compound, space group, theory, highest LO frequency of the IR-active modes [cm⁻¹]
CaGe2VO7, C2, r2SCAN+U and HSE06, 907
V4O9, C2/m, r2SCAN+U and PBEsol+U, 1064
Ca4Hf4O11, Pm, r²SCAN, 791
Ba3SrSn4O12, Pmmm, r²SCAN, 755
MgTiNi2Bi2, I-42d, r²SCAN, 258
La2O2(O2), C2/m, r²SCAN, 531
CsFe2Se3, Cmcm, r2SCAN+rVV10 and HSE06, 313
Tl4O3, P21/m, r2SCAN and r2SCAN+rVV10, 429
Mg2CdSeS2, Cmc21, r2SCAN and r2SCAN+rVV10, 402
Na2Zn(SeO4)2·2H2O, P-1, r²SCAN, 3444
Na5TaO5, C2/c, r²SCAN, 764
Cs2Zn3S4, Ibam, r2SCAN and r2SCAN+rVV10, 330